At the r2SCAN meta-GGA level, the (11-20) facet of TiHfCN (space group R3m) (6.3 Å slab) (remark: doubtful) shows a DOS within ~0.2 eV of EF of 0.390 states/eV per atom.
At the rev-vdW-DF2 level, TaSnS4 (space group P2/m) shows a DOS within ~0.2 eV of EF of 0.422 states/eV per atom.
According to r2SCAN meta-GGA, the (010) facet of CoAl6 (space group Immm) (7.5 Å slab) has a DOS within ~0.2 eV of EF of 0.474 states/eV per atom.
At the PBE+D3(BJ) level, a two-dimensional (2D) nanosheet of Ta2WS6 (space group Cm) (1L nanosheet) shows a DOS within ~0.2 eV of EF of 0.540 states/eV per atom.